Calculated properties

Ba2SrTeO6 (space group R-3) by the Bethe-Salpeter equation (on r2SCAN's bands) -> Bethe-Salpeter binding energy E_b of the first singlet exciton 0.997 eV, energy offset ΔE of the lowest optically bright exciton from the lowest singlet state 718 meV, total oscillator strength of the first bright excitonic transition 0.53 per nm³, singlet–triplet exchange splitting of the lowest exciton 298.9 meV
cubic ScMgPt2 (space group Fm-3m), wavelength: 633, thickness: 10 by PBEsol, from the optical spectrum -> free-carrier plasma frequency ω_p 7.40 eV
tetragonal Sc5Pt2Sb (space group I4/mcm) by r²SCAN -> V/N 21 Å^3/atom
orthorhombic zirconium digermanide (ZrGe2) (space group Cmcm) by anisotropic Eliashberg theory in r2SCAN -> anisotropic Migdal–Eliashberg critical temperature T_c calculated with r²SCAN 0.0 K; vs expt.: superconducting temperature = 0.3 K (oC12 (ZrSi2))
hexagonal CeRh6Si4 (space group P-6m2) by linear response in PBEsol -> electron-phonon coupling parameter λ_el-ph 0.15
monoclinic dimercury sulfate (Hg2SO4) (space group P2/c) by r2SCAN+D4 -> mass density 7.10 g/cm^3, energy above the convex hull of competing phases -70 meV atom⁻¹
rhombohedral IrTe6Cl3 (space group R-3c) by G0W0@r2SCAN (with r2SCAN's spin-orbit coupling added) -> calculated direct QP gap (G₀W₀+SOC) 1.76 eV, calculated E_g,dir − E_g (G0W0+SOC) 0.23 eV
cubic Sc3CdC (space group Pm-3m) by GGA-PBEsol (remark: the magnetic order is undecided) -> net magnetic moment μ 0.2 μB per atom
orthorhombic SrSc2S4 (space group Cmcm) by HSE -> calculated bandgap 1.8 eV
monoclinic HgZn3Ge2S8 (space group C2) by r2SCAN with independent particles and HSE06's gap, where absorption reaches 1 per μm -> photon energy at α = 1 × 10⁴ cm⁻¹ 3.16 eV
tetragonal LaYPd2Si6 (space group P4mm) by r²SCAN -> V/N 18 Å^3/atom
tetragonal YCuSb2 (space group P4/nmm) by r2SCAN+rVV10 -> ΔE_f -0.7 eV/atom